Calculated properties

| Crystal | Case | Functional | Remark | Result |
|---|---|---|---|---|
| OH-terminated amorphous SiO2 (4.1 OH nm⁻²) | band of the Si-O stretch of OH bonded to Si (the 3rd highest in wavenumber of 3 such; 2 modes per cell) at the reacting site after the step O-SiHCl2* + H2O → O-SiHCl(OH)* + HCl (earlier: SiHCl3 binds at O-H and loses Cl as HCl), 1.5 nm² supercell | r2SCAN+rVV10 | one small patch, and a learned potential made the glass; the product may have lower forms | mean bond distance of the stretching bonds 1.622 Å; longitudinal Cartesian force constant between the bonded atoms 27.0 eV/Å²; relative contribution of the named vibration to the band 55 % |
| bare Ru(0001) | band of the C-H stretch of CH3 bonded to Ru and Si (the lower in wavenumber of 2 such; 2 modes per cell) at the reacting site before the step SiMe3* → SiMe2* + Me* (earlier: SiMe3(NMe2) dissociates at its bond to NMe2), 1.0 nm² cell | r2SCAN+rVV10 | - | mean bond distance of the stretching bonds 1.127 Å; longitudinal Cartesian force constant between the bonded atoms 21.0 eV/Å² |
| (0001) face of beta-Si3N4 carrying 6.0 NH2 sites and 6.0 NH sites per nm² | band of the Si-N stretch of NH2 bonded to Hf and Si (mixed with the motion of the slab's own bonds; 5 modes per cell) at the reacting site before the step N-HfCl3* + NH3 → N-HfCl2(NH2)* + HCl (earlier: HfCl4 binds at N-H and loses Cl as HCl), 1.5 nm² supercell | r2SCAN+rVV10 | - | mean bond distance of the stretching bonds 1.758 Å; longitudinal Cartesian force constant between the bonded atoms 16.4 eV/Å²; relative contribution of the named vibration to the band 52 % |